BeScAlSe4 (I-4) / PET-OMAD-S (machine-learned potential) / E_f -0.99 eV atom⁻¹
tetragonal MgAg₂GeS₄ (P4̄2m) / LDA / E_f -0.58 eV atom⁻¹